DFT results

DFT-LDA gives the (11-20) surface of PbAl2HfO6 [P-3m1] (7.0 Å film) an ionization energy of 4.97 eV.